Relaxed structures from a DFT study of interstitial He at the Si core of the Lomer edge dislocation in SiC (F-43m)

They can include metastable forms and reference structures, such as a clean host or a free molecule. Learned potentials proposed many of the starting structures, and made any amorphous part.

The defect in the dipole's cell (C280HeSi280, charge +2), relaxed in r2SCAN:
561
Lattice="15.3561 -15.482 -1.5404 15.3562 15.482 1.5401 0 0 12.3218" pbc="T T T"
Si 15.32 -13.82 0.002
C 13.918 -12.655 0
C 16.973 -12.726 0
Si 15.751 -9.399 0
Si 18.83 -9.438 0.001
Si 12.741 -9.324 0
Si 9.73 -9.212 0
C 14.278 -8.268 -0.001
C 17.314 -8.303 0
C 20.431 -8.346 0.001
C 8.188 -8.198 0
C 11.272 -8.211 -0.001
Si 6.647 -5.166 0.001
Si 9.726 -5.167 0.001
Si 12.737 -5.078 -0.001
Si 15.732 -4.991 -0.001
Si 18.82 -4.947 -0.001
Si 21.966 -4.876 0
Si 25.122 -4.877 0.001
C 8.188 -4.178 0.002
C 5.177 -4.06 0.001
C 11.198 -4.06 -0.001
C 14.162 -3.904 -0.001
C 17.212 -3.857 -0.001
C 20.337 -3.787 -0.001
C 26.75 -3.788 0.001
C 23.544 -3.689 0
Si 7.019 -1.079 0.035
Si 9.356 -1.078 0.034
Si 4.184 -0.679 0.001
Si 12.188 -0.677 0.001
Si 1.133 -0.582 0.002
Si 15.241 -0.581 0
Si 18.349 -0.516 -0.001
Si 28.738 -0.516 0.001
Si 21.547 -0.367 -0.001
Si 25.542 -0.367 0.001
C 15.071 -14.905 1.541
Si 14.078 -11.567 1.541
Si 17.129 -11.631 1.541
C 18.763 -10.559 1.54
C 15.667 -10.492 1.54
C 12.678 -10.379 1.54
Si 8.187 -7.188 1.54
Si 11.275 -7.192 1.54
Si 14.291 -7.201 1.539
Si 17.327 -7.192 1.54
Si 20.435 -7.198 1.541
Si 23.544 -7.201 1.541
C 6.64 -6.18 1.54
C 9.736 -6.181 1.54
C 12.78 -6.121 1.539
C 15.787 -6.082 1.539
C 18.865 -6.071 1.54
C 21.988 -6.03 1.54
Si 5.239 -3.031 1.548
Si 11.135 -3.031 1.547
Si 14.039 -2.822 1.54
Si 17.093 -2.758 1.539
Si 20.254 -2.666 1.539
Si 26.834 -2.666 1.541
Si 23.545 -2.537 1.54
C 3.933 -1.758 1.542
C 12.441 -1.756 1.541
C 15.46 -1.666 1.54
C 18.555 -1.609 1.539
C 28.532 -1.609 1.541
C 21.77 -1.478 1.54
C 25.318 -1.478 1.541
Si 6.251 1.445 1.543
Si 10.122 1.447 1.543
Si 3.058 1.603 1.543
Si 13.315 1.604 1.542
Si 16.41 1.663 1.54
Si 19.435 1.755 1.539
Si 27.653 1.755 1.542
Si 22.255 2.08 1.539
Si 24.834 2.08 1.541
C 8.188 2.422 1.539
C 4.788 2.657 1.54
C 11.587 2.657 1.54
C 14.758 2.756 1.54
C 17.814 2.827 1.54
C 20.703 3.043 1.54
C 26.386 3.044 1.54
C 23.544 3.319 1.54
Si 6.621 5.957 1.542
Si 9.754 5.957 1.543
Si 12.901 6.044 1.542
Si 15.98 6.084 1.541
Si 18.991 6.158 1.54
Si 22.001 6.271 1.54
C 8.188 7.118 1.541
C 11.301 7.136 1.542
C 14.417 7.178 1.541
C 17.454 7.214 1.541
C 20.46 7.271 1.54
Si 18.993 10.405 1.541
Si 12.912 10.535 1.542
Si 15.999 10.491 1.541
C 14.519 11.624 1.542
C 17.569 11.576 1.541
Si 8.187 -3.19 1.552
C 6.764 -2.069 1.562
C 9.612 -2.068 1.561
Si 15.32 -13.82 3.081
C 13.918 -12.654 3.081
C 16.972 -12.725 3.081
Si 15.752 -9.399 3.08
Si 18.831 -9.44 3.08
Si 12.741 -9.325 3.081
Si 9.73 -9.212 3.08
C 14.279 -8.268 3.079
C 17.315 -8.304 3.08
C 20.432 -8.348 3.08
C 8.188 -8.199 3.08
C 11.273 -8.212 3.08
Si 6.646 -5.171 3.083
Si 9.728 -5.172 3.083
Si 12.74 -5.08 3.081
Si 15.732 -4.99 3.08
Si 18.82 -4.946 3.08
Si 21.966 -4.876 3.08
Si 25.122 -4.876 3.081
C 8.188 -4.19 3.085
C 5.173 -4.069 3.085
C 11.201 -4.068 3.083
C 14.163 -3.905 3.08
C 17.212 -3.857 3.079
C 20.338 -3.787 3.08
C 26.75 -3.787 3.081
C 23.544 -3.689 3.08
Si 7.035 -1.045 3.088
Si 9.339 -1.045 3.087
Si 4.183 -0.675 3.082
Si 12.19 -0.674 3.081
Si 1.131 -0.581 3.082
Si 15.242 -0.58 3.08
Si 18.35 -0.515 3.08
Si 28.737 -0.516 3.082
Si 21.548 -0.366 3.08
Si 25.541 -0.366 3.082
C 5.908 0.379 3.081
C 10.466 0.38 3.08
C 2.805 0.518 3.081
C 13.569 0.519 3.08
C 16.659 0.578 3.08
C 19.759 0.673 3.08
C 27.329 0.673 3.081
C 22.728 1.066 3.08
C 24.361 1.066 3.081
Si 8.188 3.59 3.081
Si 4.913 3.766 3.081
Si 11.462 3.767 3.081
Si 14.602 3.851 3.081
Si 17.653 3.915 3.08
Si 20.608 4.095 3.079
Si 26.481 4.095 3.081
Si 23.544 4.283 3.08
C 6.598 4.79 3.081
C 9.778 4.79 3.081
C 12.968 4.922 3.081
C 16.065 4.99 3.08
C 19.054 5.103 3.08
C 22.013 5.266 3.08
C 25.075 5.266 3.08
Si 11.296 8.284 3.082
Si 14.404 8.29 3.082
Si 17.441 8.282 3.081
Si 20.455 8.291 3.08
C 12.866 9.41 3.082
C 15.944 9.399 3.082
C 18.951 9.36 3.081
C 9.744 9.451 3.081
Si 14.637 12.724 3.082
Si 17.69 12.659 3.082
C 16.271 13.815 3.082
C 15.071 -14.905 4.622
Si 14.078 -11.567 4.621
Si 17.129 -11.631 4.62
C 18.763 -10.559 4.621
C 15.667 -10.491 4.621
C 12.678 -10.378 4.621
Si 8.187 -7.19 4.621
Si 11.276 -7.195 4.621
Si 14.292 -7.202 4.62
Si 17.327 -7.192 4.62
Si 20.435 -7.198 4.62
Si 23.544 -7.201 4.62
C 6.638 -6.186 4.621
C 9.737 -6.186 4.621
C 12.782 -6.125 4.62
C 15.788 -6.082 4.62
C 18.866 -6.071 4.619
C 21.988 -6.03 4.62
Si 8.187 -3.183 4.621
Si 5.246 -3.023 4.621
Si 11.127 -3.022 4.62
Si 14.038 -2.821 4.62
Si 17.093 -2.757 4.62
Si 20.254 -2.665 4.62
Si 26.834 -2.666 4.622
Si 23.545 -2.536 4.621
C 6.77 -2.057 4.621
C 9.604 -2.057 4.62
C 3.933 -1.758 4.621
C 12.441 -1.756 4.62
C 15.46 -1.666 4.62
C 18.556 -1.609 4.62
C 28.532 -1.61 4.622
C 21.77 -1.478 4.62
C 25.318 -1.478 4.621
Si 6.244 1.442 4.621
Si 10.129 1.443 4.621
Si 3.056 1.602 4.621
Si 13.318 1.603 4.62
Si 16.411 1.663 4.62
Si 19.435 1.756 4.619
Si 27.653 1.756 4.622
Si 22.255 2.08 4.619
Si 24.834 2.081 4.622
C 8.188 2.415 4.621
C 4.785 2.657 4.621
C 11.589 2.657 4.621
C 14.759 2.757 4.62
C 17.814 2.828 4.62
C 20.703 3.044 4.62
C 26.386 3.044 4.621
C 23.544 3.32 4.621
Si 6.623 5.953 4.621
Si 9.752 5.954 4.621
Si 12.9 6.042 4.621
Si 15.979 6.083 4.621
Si 18.99 6.158 4.62
Si 22.001 6.27 4.62
C 8.188 7.117 4.621
C 11.299 7.134 4.621
C 14.416 7.177 4.621
C 17.453 7.213 4.621
C 20.459 7.27 4.62
Si 18.991 10.402 4.623
Si 12.911 10.536 4.622
Si 15.998 10.492 4.622
C 14.519 11.624 4.622
C 17.568 11.575 4.622
Si 15.32 -13.82 6.161
C 13.918 -12.655 6.162
C 16.973 -12.726 6.161
Si 15.752 -9.399 6.161
Si 18.83 -9.438 6.16
Si 12.741 -9.325 6.162
Si 9.73 -9.212 6.162
C 14.278 -8.268 6.161
C 17.314 -8.303 6.16
C 20.431 -8.346 6.159
C 8.188 -8.199 6.162
C 11.272 -8.212 6.162
Si 6.646 -5.172 6.158
Si 9.729 -5.171 6.158
Si 12.74 -5.08 6.158
Si 15.732 -4.99 6.16
Si 18.82 -4.946 6.16
Si 21.967 -4.876 6.16
Si 25.122 -4.876 6.161
C 8.187 -4.19 6.156
C 5.173 -4.069 6.158
C 11.201 -4.068 6.156
C 14.163 -3.905 6.16
C 17.213 -3.857 6.16
C 20.338 -3.787 6.16
C 26.75 -3.788 6.162
C 23.544 -3.689 6.161
Si 7.035 -1.045 6.154
Si 9.339 -1.045 6.154
Si 4.183 -0.675 6.16
Si 12.19 -0.674 6.16
Si 1.131 -0.581 6.162
Si 15.242 -0.58 6.159
Si 18.35 -0.515 6.159
Si 28.737 -0.516 6.162
Si 21.548 -0.366 6.16
Si 25.541 -0.366 6.162
C 5.908 0.38 6.161
C 10.466 0.38 6.161
C 2.805 0.518 6.162
C 13.569 0.519 6.16
C 16.66 0.578 6.16
C 19.759 0.673 6.16
C 27.329 0.673 6.162
C 22.728 1.067 6.16
C 24.361 1.067 6.161
Si 8.188 3.59 6.16
Si 4.913 3.766 6.16
Si 11.462 3.767 6.16
Si 14.602 3.851 6.16
Si 17.653 3.915 6.16
Si 20.608 4.095 6.16
Si 26.481 4.095 6.162
Si 23.544 4.283 6.161
C 6.597 4.79 6.16
C 9.778 4.79 6.16
C 12.968 4.922 6.161
C 16.064 4.99 6.161
C 19.054 5.103 6.161
C 22.013 5.266 6.161
C 25.075 5.266 6.161
Si 11.296 8.284 6.161
Si 14.404 8.29 6.161
Si 17.439 8.28 6.162
Si 20.454 8.288 6.161
C 12.865 9.41 6.161
C 15.943 9.399 6.162
C 18.949 9.357 6.162
C 9.744 9.451 6.161
Si 14.638 12.724 6.162
Si 17.692 12.66 6.162
C 16.271 13.814 6.162
C 15.073 -14.904 7.702
Si 14.078 -11.567 7.702
Si 17.128 -11.631 7.701
C 18.761 -10.557 7.7
C 15.666 -10.491 7.701
C 12.678 -10.378 7.702
Si 8.187 -7.188 7.701
Si 11.275 -7.192 7.701
Si 14.29 -7.2 7.701
Si 17.327 -7.192 7.7
Si 20.435 -7.198 7.7
Si 23.544 -7.201 7.701
C 6.639 -6.181 7.702
C 9.736 -6.18 7.701
C 12.78 -6.121 7.701
C 15.787 -6.082 7.7
C 18.866 -6.071 7.7
C 21.988 -6.03 7.701
Si 8.187 -3.19 7.69
Si 5.239 -3.031 7.695
Si 11.135 -3.031 7.694
Si 14.039 -2.822 7.699
Si 17.093 -2.758 7.7
Si 20.254 -2.666 7.7
Si 26.834 -2.666 7.702
Si 23.545 -2.537 7.701
C 6.763 -2.069 7.68
C 9.611 -2.068 7.679
C 3.933 -1.757 7.701
C 12.442 -1.756 7.7
C 15.46 -1.666 7.7
C 18.555 -1.609 7.7
C 28.532 -1.609 7.702
C 21.77 -1.478 7.7
C 25.318 -1.478 7.702
Si 6.251 1.446 7.699
Si 10.122 1.446 7.698
Si 3.058 1.603 7.7
Si 13.315 1.604 7.699
Si 16.41 1.663 7.699
Si 19.435 1.756 7.7
Si 27.653 1.755 7.702
Si 22.255 2.08 7.7
Si 24.834 2.08 7.702
C 8.188 2.422 7.703
C 4.787 2.657 7.702
C 11.587 2.657 7.701
C 14.758 2.756 7.701
C 17.814 2.827 7.701
C 20.703 3.044 7.701
C 26.386 3.044 7.702
C 23.544 3.32 7.701
Si 6.621 5.957 7.699
Si 9.754 5.957 7.699
Si 12.901 6.044 7.7
Si 15.98 6.083 7.702
Si 18.99 6.158 7.701
Si 22.001 6.27 7.701
C 8.188 7.118 7.7
C 11.301 7.136 7.7
C 14.417 7.178 7.702
C 17.453 7.213 7.702
C 20.459 7.27 7.702
Si 18.991 10.402 7.7
Si 12.911 10.535 7.702
Si 15.998 10.492 7.702
C 14.519 11.624 7.702
C 17.568 11.575 7.702
Si 15.319 -13.82 9.242
C 13.916 -12.655 9.242
C 16.969 -12.725 9.242
Si 15.751 -9.399 9.241
Si 18.83 -9.438 9.241
Si 12.741 -9.324 9.242
Si 9.73 -9.212 9.242
C 14.278 -8.268 9.241
C 17.314 -8.303 9.241
C 20.431 -8.346 9.241
C 8.188 -8.198 9.242
C 11.272 -8.211 9.241
Si 6.647 -5.166 9.24
Si 9.727 -5.167 9.24
Si 12.737 -5.078 9.241
Si 15.732 -4.991 9.24
Si 18.82 -4.947 9.24
Si 21.966 -4.877 9.241
Si 25.122 -4.877 9.242
C 8.187 -4.178 9.24
C 5.177 -4.061 9.242
C 11.198 -4.06 9.241
C 14.162 -3.904 9.24
C 17.212 -3.857 9.24
C 20.337 -3.787 9.24
C 26.75 -3.788 9.242
C 23.544 -3.689 9.241
Si 7.018 -1.079 9.207
Si 9.356 -1.078 9.207
Si 4.184 -0.679 9.241
Si 12.189 -0.678 9.24
Si 1.133 -0.582 9.242
Si 15.241 -0.581 9.24
Si 18.349 -0.516 9.24
Si 28.738 -0.516 9.242
Si 21.547 -0.367 9.24
Si 25.541 -0.367 9.242
C 5.929 0.381 9.241
C 10.446 0.381 9.241
C 2.809 0.52 9.242
C 13.565 0.521 9.241
C 16.658 0.579 9.241
C 19.758 0.673 9.24
C 27.33 0.673 9.242
C 22.728 1.067 9.24
C 24.361 1.066 9.242
Si 8.188 3.611 9.239
Si 4.91 3.771 9.238
Si 11.465 3.771 9.238
Si 14.603 3.851 9.241
Si 17.653 3.915 9.241
Si 20.608 4.094 9.241
Si 26.48 4.094 9.242
Si 23.544 4.283 9.241
C 6.593 4.798 9.238
C 9.782 4.798 9.238
C 12.97 4.924 9.241
C 16.065 4.99 9.242
C 19.054 5.103 9.242
C 22.013 5.266 9.242
C 25.075 5.266 9.242
Si 11.296 8.284 9.241
Si 14.404 8.29 9.242
Si 17.441 8.282 9.242
Si 20.455 8.29 9.241
C 12.866 9.41 9.242
C 15.944 9.399 9.242
C 18.951 9.36 9.243
C 9.744 9.451 9.242
Si 14.637 12.724 9.242
Si 17.691 12.659 9.241
C 16.271 13.815 9.242
C 15.073 -14.904 10.782
Si 14.077 -11.567 10.783
Si 17.127 -11.631 10.783
C 18.761 -10.557 10.782
C 15.666 -10.491 10.781
C 12.678 -10.378 10.781
Si 8.187 -7.187 10.782
Si 11.274 -7.191 10.782
Si 14.29 -7.2 10.781
Si 17.327 -7.192 10.781
Si 20.435 -7.199 10.782
Si 23.544 -7.201 10.782
C 6.64 -6.178 10.782
C 9.735 -6.178 10.781
C 12.78 -6.121 10.781
C 15.787 -6.082 10.781
C 18.865 -6.071 10.781
C 21.988 -6.03 10.781
Si 8.187 -3.18 10.782
Si 5.249 -3.021 10.782
Si 11.125 -3.021 10.781
Si 14.038 -2.824 10.781
Si 17.093 -2.758 10.78
Si 20.254 -2.666 10.781
Si 26.834 -2.666 10.782
Si 23.545 -2.537 10.782
C 6.775 -2.044 10.782
C 9.601 -2.043 10.781
C 3.935 -1.756 10.782
C 12.439 -1.754 10.781
C 15.458 -1.665 10.781
C 18.554 -1.608 10.78
C 28.533 -1.609 10.783
C 21.769 -1.478 10.781
C 25.319 -1.478 10.782
He 8.187 0.196 10.781
Si 6.219 1.465 10.782
Si 10.155 1.466 10.781
Si 3.052 1.603 10.782
Si 13.322 1.604 10.781
Si 16.411 1.663 10.781
Si 19.436 1.755 10.781
Si 27.652 1.755 10.783
Si 22.256 2.08 10.781
Si 24.833 2.08 10.783
C 8.188 2.487 10.782
C 4.77 2.664 10.782
C 11.605 2.663 10.782
C 14.763 2.756 10.782
C 17.816 2.827 10.781
C 20.704 3.044 10.781
C 26.385 3.044 10.782
C 23.544 3.319 10.782
Si 6.621 5.957 10.782
Si 9.754 5.957 10.782
Si 12.901 6.044 10.782
Si 15.98 6.084 10.782
Si 18.991 6.158 10.781
Si 22.001 6.271 10.782
C 8.188 7.118 10.782
C 11.301 7.135 10.782
C 14.417 7.178 10.782
C 17.454 7.214 10.783
C 20.46 7.271 10.782
Si 18.993 10.404 10.783
Si 12.912 10.535 10.783
Si 15.999 10.491 10.782
C 14.519 11.624 10.783
C 17.569 11.576 10.782
C 5.929 0.38 12.323
C 10.446 0.381 12.322
C 2.81 0.52 12.323
C 13.565 0.521 12.322
C 16.658 0.578 12.321
C 19.758 0.673 12.321
C 27.33 0.673 12.323
C 22.728 1.066 12.321
C 24.361 1.066 12.322
Si 8.188 3.611 12.324
Si 4.91 3.771 12.326
Si 11.465 3.771 12.326
Si 14.603 3.852 12.322
Si 17.654 3.915 12.321
Si 20.608 4.094 12.321
Si 26.48 4.094 12.323
Si 23.544 4.283 12.322
C 6.593 4.798 12.325
C 9.782 4.798 12.325
C 12.971 4.924 12.323
C 16.066 4.99 12.322
C 19.054 5.103 12.322
C 22.013 5.266 12.322
C 25.075 5.266 12.322
Si 11.296 8.283 12.323
Si 14.405 8.29 12.323
Si 17.441 8.282 12.322
Si 20.456 8.291 12.322
C 12.866 9.41 12.323
C 15.944 9.4 12.323
C 18.952 9.361 12.323
C 9.744 9.451 12.322
Si 14.638 12.723 12.323
Si 17.692 12.658 12.323
C 16.273 13.816 12.323
